| Formula | System | Method | Hydrogen-zirconium distance in the transition-state geometry, for the bond that forms [angstrom] | Aluminum-fluorine distance in the transition-state geometry, for the bond that forms [angstrom] | Interatomic Al-H distance in the activated complex (bond cleaved by the reaction) [angstrom] | Interatomic F-Zr distance in the activated complex (bond cleaved by the reaction) [angstrom] | Lower bound on the imaginary frequency of the transition state [cm⁻¹] |
|---|---|---|---|---|---|---|---|
| β-ZrF4(-111) | ligand transfer F* + AlH(CH3)2 → H* + AlF(CH3)2, which hands H to a top Zr atom (originally bonded to 6 F), 1.80 nm² cell | r²SCAN+rVV10 | 1.86 | 1.82 | 2.36 | 2.12 | 66 |